First-principles data

DD-PBE0 on HSE06 geometries gives a pair made of a vacant O site and N on the O site in monoclinic zirconium dioxide (P21/c) (charge 0, spin 1/2, on the O site with 4 Zr at a mean 2.21 Å and the O site with 3 Zr at a mean 2.09 Å, about C1 symmetry, nucleus: Zr with 7 O at 2.06 to 2.28 Å, 3.39 Å from the atom with the most spin) (remark: hardly checked against measurements for such a metal; the orbital term is left out, and may be large; the isotropic part lacks core polarization) a Zr-91 spin-dipolar hyperfine constant A_dip (A∥ = A_iso + 2A_dip) of -0.44 MHz.

PBEsol on HSE06 geometries predicts that a vacant O site in ordered Hf0.5Zr0.5O2 (Pc) (polar orthorhombic phase, Hf and Zr in alternate (001) planes, charge -1, spin 1/2, on the O site with 2 Hf and 2 Zr at a mean 2.19 Å, about C1 symmetry, nucleus: Zr with 6 O at 2.10 to 2.26 Å, 3.33 Å from the atom with the most spin) (remark: hardly checked against measurements for such a metal; the orbital term is left out, and may be large; the isotropic part lacks core polarization) has a Zr-91 spin-dipolar hyperfine constant A_dip (A∥ = A_iso + 2A_dip) of -7.10 MHz.

DD-PBE0 on HSE06 geometries predicts that a vacant Zr site in zirconium silicate (I41/amd) (charge +1, spin 1/2, about C1 symmetry, nucleus: Zr with 8 O at 2.00 to 2.38 Å, 2.38 Å from the atom with the most spin) (remark: the state is in doubt; the isotropic part lacks core polarization) has a Zr-91 spin-dipolar hyperfine constant A_dip (A∥ = A_iso + 2A_dip) of 0.32 MHz.